[PBE] orthorhombic nickel germanide in Pnma, +1.5% biaxial strain parallel to (001): density of states within about 0.2 eV of the Fermi level = 0.297 states/eV per atom, energy relative to the unstrained cell = 4.263 meV/atom, mean in-plane stress, positive in tension = 3.268 GPa